According to optB86b-vdW, Li$_{3}$CoC$_{4}$ (Immm) has a magnetic moment per atom of 0.0 μB per atom. At the BEEF-vdW level, ZnNiO$_{2}$ (R3m) (parallel magnetic moments) shows a magnetic moment per atom of 0.5 μB per atom. At the DFT-r2SCAN level, Co$_{2}$Cu$_{3}$In$_{5}$ (P3m1) (pressure: 16 GPa) shows a magnetic moment per atom of 0.2 μB per atom. According to DFT-r2SCAN, UPAs (P4/nmm) has a magnetic moment per atom of 0.6 μB per atom.